Compound & Space group & Method & Elastic constant C44 [GPa] & Poisson's ratio (Hill average) & Longitudinal speed of sound in a polycrystal [km/s] & Transverse speed of sound in a polycrystal [km/s] & Elastic Debye temperature [K] \\
\hline
CuAuNa2Te2 & P-6m2, hexagonal & GGA-PBEsol & 8.21 & 0.321 & 2.968 & 1.525 & 174.1 \\
AlCu3S4 & I-42m, tetragonal & MACE-MPA-0 (machine-learned potential) & 37.39 & 0.352 & 5.293 & 2.529 & 320.7 \\
CaKAs & P4/nmm, tetragonal & SevenNet-l3i5 (machine-learned potential) & 6.69 & 0.293 & 3.612 & 1.955 & 200.8 \\
MgHfO3 & R-3 & PET-OMat-S (machine-learned potential) & 67.97 & 0.281 & 5.846 & 3.228 & 471.5 \\
Ti6Ga2P & P-62m & PET-OMat-S (machine-learned potential) & 85.56 & 0.275 & 6.447 & 3.589 & 471.6 \\
Zr6AlN & R-3 & MACE-MPA-0 (machine-learned potential) & 33.58 & 0.355 & 4.856 & 2.299 & 285.4 \\
GaOsNbMg & F-43m, cubic & GGA-PBEsol & 116.0 & 0.341 & 5.117 & 2.513 & 339.1 \\
Zn4Hg2S3Se3 & P3m1, trigonal & Stillinger-Weber (force field) & 25.29 & 0.330 & 4.302 & 2.168 & 254.4 \\